First-principles data

We ran DFT (r2SCAN) on Ca2GaNbO6 [P21/c] and found that its me* (DOS) is 3.0 mₑ, its electron effective density of states (Nc) at room temperature is 1.3e+20 per cm³, its energy distance from the lowest conduction band to the next is 0.00 eV, its effective mass (holes) is 4.3 mₑ, its hole DOS mass mdh is 9.0 mₑ and its effective density of states in the valence band at room temperature is 6.7e+20 per cm³.
When KNi2Se3 [R-3m, #166] is calculated with DFT (r2SCAN), the me* (DOS) is 0.82 mₑ, the electron effective density of states (Nc) at room temperature is 1.9e+19 per cm³, the energy distance from the lowest conduction band to the next is 0.30 eV, the effective mass (holes) is 1.6 mₑ, the hole DOS mass mdh is 6.6 mₑ and the effective density of states in the valence band at room temperature is 4.3e+20 per cm³.
When rubidium manganese bromide (RbMnBr3) [P63/mmc, #194] is calculated with r2SCAN+U+rVV10, the me* (DOS) is 2.8 mₑ, the electron effective density of states (Nc) at room temperature is 1.2e+20 per cm³, the ΔE to next CB (same spin) is 0.00 eV, the effective mass (holes) is 2.5 mₑ, the hole DOS mass mdh is 5.2 mₑ and the effective density of states in the valence band at room temperature is 2.9e+20 per cm³.
When CaSiN2 [Pbca] is calculated with DFT (r2SCAN), the me* (DOS) is 3.7 mₑ, the electron effective density of states (Nc) at room temperature is 1.8e+20 per cm³, the energy distance from the lowest conduction band to the next is 0.00 eV, the effective mass (holes) is 3.1 mₑ, the hole DOS mass mdh is 4.6 mₑ and the effective density of states in the valence band at room temperature is 2.5e+20 per cm³.
We ran r2SCAN+rVV10 on C4H9NO [P21/c] and found that its me* (DOS) is 3.9 mₑ, its electron effective density of states (Nc) at room temperature is 1.9e+20 per cm³, its energy distance from the lowest conduction band to the next is 0.11 eV, its effective mass (holes) is 26 mₑ, its hole DOS mass mdh is 19 mₑ and its effective density of states in the valence band at room temperature is 2.1e+21 per cm³.
We ran r2SCAN+rVV10 on KNaZnCl4 [P21/m, #11] and found that its me* (DOS) is 0.44 mₑ, its electron effective density of states (Nc) at room temperature is 7.4e+18 per cm³, its energy distance from the lowest conduction band to the next is 1.34 eV, its effective mass (holes) is 1.8 mₑ, its hole DOS mass mdh is 3.7 mₑ and its effective density of states in the valence band at room temperature is 1.7e+20 per cm³.
We ran DFT (r2SCAN) on Na3Sr2NpO6 [C2/m] and found that its me* (DOS) is 9.0 mₑ, its electron effective density of states (Nc) at room temperature is 6.7e+20 per cm³, its ΔE to next CB (same spin) is 0.00 eV, its opposite-spin CB edge relative to the overall CB minimum is 0.45 eV, its effective mass (holes) is 23 mₑ and its hole DOS mass mdh is 12 mₑ.
When α-MnMoO4-type chromium orthovanadate [C2/m, #12] is calculated with r2SCAN+U, the me* (DOS) is 9.1 mₑ, the electron effective density of states (Nc) at room temperature is 6.9e+20 per cm³, the ΔE to next CB (same spin) is 0.00 eV, the effective mass (holes) is 12 mₑ, the hole DOS mass mdh is 12 mₑ and the effective density of states in the valence band at room temperature is 1e+21 per cm³.
We ran DFT (r2SCAN) on Sr2ScRuO6 [Fm-3m, #225] and found that its me* (DOS) is 1.6 mₑ, its electron effective density of states (Nc) at room temperature is 5.3e+19 per cm³, its ΔE to next CB (same spin) is 0.68 eV, its effective mass (holes) is 1.9 mₑ, its hole DOS mass mdh is 3.2 mₑ and its effective density of states in the valence band at room temperature is 1.4e+20 per cm³.
We ran r2SCAN+rVV10 on RbTbZnTe3 [Cmcm] and found that its me* (DOS) is 0.97 mₑ, its electron effective density of states (Nc) at room temperature is 2.4e+19 per cm³, its energy distance from the lowest conduction band to the next is 0.22 eV, its effective mass (holes) is 0.44 mₑ, its hole DOS mass mdh is 0.73 mₑ and its effective density of states in the valence band at room temperature is 1.6e+19 per cm³.
We ran r2SCAN+rVV10 on SrCa2Cl6 [P-31m, #162] and found that its me* (DOS) is 2.1 mₑ, its electron effective density of states (Nc) at room temperature is 7.4e+19 per cm³, its energy distance from the lowest conduction band to the next is 0.30 eV, its effective mass (holes) is 2.8 mₑ, its hole DOS mass mdh is 4.2 mₑ and its effective density of states in the valence band at room temperature is 2.2e+20 per cm³.
When Ba3GaAs3 [Cmce, #64] is calculated with r2SCAN+rVV10, the me* (DOS) is 0.65 mₑ, the electron effective density of states (Nc) at room temperature is 1.3e+19 per cm³, the energy distance from the lowest conduction band to the next is 0.39 eV, the effective mass (holes) is 1.0 mₑ, the hole DOS mass mdh is 2.2 mₑ and the effective density of states in the valence band at room temperature is 7.9e+19 per cm³.
When RbKIn2Cl4 [P2/m] is calculated with r2SCAN+rVV10, the me* (DOS) is 0.50 mₑ, the electron effective density of states (Nc) at room temperature is 8.9e+18 per cm³, the energy distance from the lowest conduction band to the next is 0.46 eV, the effective mass (holes) is 4.7 mₑ, the hole DOS mass mdh is 4.7 mₑ and the effective density of states in the valence band at room temperature is 2.6e+20 per cm³.
When FrBi(SeO4)2 [R-3] is calculated with DFT (r2SCAN), the me* (DOS) is 0.68 mₑ, the electron effective density of states (Nc) at room temperature is 1.4e+19 per cm³, the energy distance from the lowest conduction band to the next is 1.26 eV, the effective mass (holes) is 8.3 mₑ, the hole DOS mass mdh is 14 mₑ and the effective density of states in the valence band at room temperature is 1.3e+21 per cm³.
When double perovskite Cs2AgCrBr6 is calculated with r2SCAN+U+rVV10, the me* (DOS) is 0.71 mₑ, the electron effective density of states (Nc) at room temperature is 1.5e+19 per cm³, the ΔE to next CB (same spin) is 0.52 eV, the effective mass (holes) is 0.77 mₑ, the hole DOS mass mdh is 4.4 mₑ and the effective density of states in the valence band at room temperature is 2.3e+20 per cm³.
When Na4Ce3NpS8 [R-3m, #166] is calculated with DFT (r2SCAN), the me* (DOS) is 0.65 mₑ, the electron effective density of states (Nc) at room temperature is 1.3e+19 per cm³, the ΔE to next CB (same spin) is 0.02 eV, the opposite-spin CB edge relative to the overall CB minimum is 0.31 eV, the hole DOS mass mdh is 23 mₑ and the effective density of states in the valence band at room temperature is 2.8e+21 per cm³.
When KZnSb [P63/mmc, #194] is calculated with r2SCAN+rVV10, the me* (DOS) is 0.19 mₑ, the electron effective density of states (Nc) at room temperature is 2.1e+18 per cm³, the energy distance from the lowest conduction band to the next is 0.00 eV, the effective mass (holes) is 0.34 mₑ, the hole DOS mass mdh is 0.88 mₑ and the effective density of states in the valence band at room temperature is 2.1e+19 per cm³.
We ran r2SCAN+rVV10 on CsPbTbCl6 [P312, #149] and found that its me* (DOS) is 3.8 mₑ, its electron effective density of states (Nc) at room temperature is 1.8e+20 per cm³, its energy distance from the lowest conduction band to the next is 0.06 eV, its effective mass (holes) is 7.7 mₑ, its hole DOS mass mdh is 8.0 mₑ and its effective density of states in the valence band at room temperature is 5.6e+20 per cm³.
We ran DFT (r2SCAN) on RbGd(NH2)4 [C2/c] and found that its me* (DOS) is 0.48 mₑ, its electron effective density of states (Nc) at room temperature is 8.4e+18 per cm³, its ΔE to next CB (same spin) is 1.17 eV, its effective mass (holes) is 7.2 mₑ, its hole DOS mass mdh is 9.1 mₑ and its effective density of states in the valence band at room temperature is 6.9e+20 per cm³.
When BaSr2VF8 [P2/m, #10] is calculated with r2SCAN+U, the me* (DOS) is 0.62 mₑ, the electron effective density of states (Nc) at room temperature is 1.2e+19 per cm³, the ΔE to next CB (same spin) is 0.82 eV, the hole DOS mass mdh is 30 mₑ, the effective density of states in the valence band at room temperature is 4.1e+21 per cm³ and the splitting between the top valence band and the next same-spin band is 0.19 eV.
When Rb3CaSn2Cl9 [P-3m1] is calculated with r2SCAN+rVV10, the me* (DOS) is 0.64 mₑ, the electron effective density of states (Nc) at room temperature is 1.3e+19 per cm³, the energy distance from the lowest conduction band to the next is 0.08 eV, the effective mass (holes) is 0.58 mₑ, the hole DOS mass mdh is 0.54 mₑ and the effective density of states in the valence band at room temperature is 1e+19 per cm³.
We ran DFT (r2SCAN) on potassium heptafluoroprotactinate(V) (K2PaF7) [C2/c, #15] and found that its me* (DOS) is 37 mₑ, its electron effective density of states (Nc) at room temperature is 5.6e+21 per cm³, its energy distance from the lowest conduction band to the next is 0.00 eV, its effective mass (holes) is 15 mₑ, its hole DOS mass mdh is 17 mₑ and its effective density of states in the valence band at room temperature is 1.8e+21 per cm³.
We ran r2SCAN+rVV10 on CsAgCdTe2 [I-4m2, #119] and found that its me* (DOS) is 0.20 mₑ, its electron effective density of states (Nc) at room temperature is 2.2e+18 per cm³, its energy distance from the lowest conduction band to the next is 1.02 eV, its effective mass (holes) is 0.91 mₑ, its hole DOS mass mdh is 2.9 mₑ and its effective density of states in the valence band at room temperature is 1.3e+20 per cm³.
We ran DFT (r2SCAN) on SrAuF4 [I4/mcm, #140] and found that its me* (DOS) is 26 mₑ, its electron effective density of states (Nc) at room temperature is 3.3e+21 per cm³, its ΔE to next CB (same spin) is 0.00 eV, its effective mass (holes) is 41 mₑ, its hole DOS mass mdh is 22 mₑ and its effective density of states in the valence band at room temperature is 2.6e+21 per cm³.
We ran r2SCAN+rVV10 on RbMgZnCl5 [C2/c, #15] and found that its me* (DOS) is 0.43 mₑ, its electron effective density of states (Nc) at room temperature is 7e+18 per cm³, its energy distance from the lowest conduction band to the next is 0.78 eV, its effective mass (holes) is 4.6 mₑ, its hole DOS mass mdh is 8.1 mₑ and its effective density of states in the valence band at room temperature is 5.8e+20 per cm³.
We ran r2SCAN+U on NiCoF4 [Cmmm, #65] and found that its me* (DOS) is 15 mₑ, its electron effective density of states (Nc) at room temperature is 1.4e+21 per cm³, its ΔE to next CB (same spin) is 0.39 eV, its opposite-spin CB edge relative to the overall CB minimum is 0.02 eV, its effective mass (holes) is 14 mₑ and its hole DOS mass mdh is 18 mₑ.
When Ca2MgSnCl8 [P2/m, #10] is calculated with r2SCAN+rVV10, the me* (DOS) is 2.4 mₑ, the electron effective density of states (Nc) at room temperature is 9.3e+19 per cm³, the energy distance from the lowest conduction band to the next is 0.58 eV, the effective mass (holes) is 1.0 mₑ, the hole DOS mass mdh is 1.6 mₑ and the effective density of states in the valence band at room temperature is 4.9e+19 per cm³.
We ran r2SCAN+rVV10 on KAs2Se4 [P-1] and found that its me* (DOS) is 1.1 mₑ, its electron effective density of states (Nc) at room temperature is 2.9e+19 per cm³, its energy distance from the lowest conduction band to the next is 0.28 eV, its effective mass (holes) is 0.97 mₑ, its hole DOS mass mdh is 1.7 mₑ and its effective density of states in the valence band at room temperature is 5.4e+19 per cm³.
When NaYCoWO6 [P21] is calculated with r2SCAN+U, the me* (DOS) is 7.3 mₑ, the electron effective density of states (Nc) at room temperature is 4.9e+20 per cm³, the ΔE to next CB (same spin) is 0.05 eV, the effective mass (holes) is 4.2 mₑ, the hole DOS mass mdh is 4.0 mₑ and the effective density of states in the valence band at room temperature is 2e+20 per cm³.
When YbMnF7 [P21, #4] is calculated with r2SCAN+U, the me* (DOS) is 17 mₑ, the electron effective density of states (Nc) at room temperature is 1.8e+21 per cm³, the ΔE to next CB (same spin) is 0.00 eV, the opposite-spin CB edge relative to the overall CB minimum is 2.07 eV, the hole DOS mass mdh is 26 mₑ and the effective density of states in the valence band at room temperature is 3.3e+21 per cm³.
We ran r2SCAN+U on O3-type sodium chromite and found that its me* (DOS) is 3.1 mₑ, its electron effective density of states (Nc) at room temperature is 1.4e+20 per cm³, its ΔE to next CB (same spin) is 0.00 eV, its effective mass (holes) is 3.8 mₑ, its hole DOS mass mdh is 4.9 mₑ and its effective density of states in the valence band at room temperature is 2.7e+20 per cm³.
When KAl3Si3O10(OH)2 [Cc, #9] is calculated with DFT (r2SCAN), the me* (DOS) is 0.49 mₑ, the electron effective density of states (Nc) at room temperature is 8.6e+18 per cm³, the energy distance from the lowest conduction band to the next is 0.16 eV, the effective mass (holes) is 20 mₑ, the hole DOS mass mdh is 21 mₑ and the effective density of states in the valence band at room temperature is 2.5e+21 per cm³.